Computed values

crystal & system & functional & remark & core-level Hf 4f7/2 binding-energy shift (relative to the substrate's own line) [eV] \\
\hline
hydroxylated monoclinic HfO2 (-111) facet with 2.3 terminal OH and 2.3 μ-OH groups per nm² & surface Hf atom (bonded to 6 O, and to Si of the adsorbate; 1.5 Å below the adsorbate-free surface's top heavy atom) beside intact adsorbed SiH2, coverage 0.76 per nm² & PBEsol ΔSCF on r²SCAN+rVV10 geometries & its lab check passed, but had no case like this; less sure for a transition metal in a compound & -0.33 \\